With mBEEF, we obtain for tetragonal BaAu2Ga2 (#139) ([001] axis strained by +2.25%, remaining dimensions unchanged) a DOS near EF (about ±0.2 eV) of 0.510 states/eV per atom, an elastic strain energy of 3.288 meV/atom and a σ_uniaxial (tensile > 0) of 1.582 GPa. With WC, we obtain for cubic CdRh2 (#227) a DOS near EF (about ±0.2 eV) of 1.248 states/eV per atom.